Calculated properties

| Crystal | Symmetry | System | Functional | Remark | Result |
|---|---|---|---|---|---|
| InPd4Sr | F-43m | - | r²SCAN | - | λep 0.587; 300 K electron mean free path 3.956 nm |
| AlGa2In3P6 | P-4m2 | - | r²SCAN | - | V/N 22.9 Å^3/atom |
| Zn2Pt2LaBa | P-3m1 | - | MACE-MPA-0 (machine-learned potential) | - | Voigt–Reuss–Hill shear modulus 18.44 GPa; Hill-averaged Young's modulus 50.19 GPa; C11 97.42 GPa; C12 69.47 GPa; C13 41.41 GPa; C33 67.23 GPa |
| In3BP2Sb2 | Pmm2 | - | PET-MAD-S 1.6 (machine-learned potential) | without LO-TO splitting | top zone-centre optical mode 494 1/cm |
| IrCdAgH6 | F-43m | - | revTPSS | - | calculated minimum vertical band gap 3.220 eV |
| KB3S5 | P1 | uniaxial ε_[010] = +2.4%, ε⊥ = 0 | BEEF-vdW | - | E_strain 4.658 meV per atom; σ_uniaxial (tensile > 0) 2.917 GPa |
| Co5Pd | P-3m1 | at 10 GPa | r²SCAN | - | V/N 11.1 Å^3/atom |
| ordered InAs0.4Sb0.6 | R3m | - | r²SCAN | doubtful | lattice thermal conductivity parallel to c (300 K) 9.472 W/(m·K) |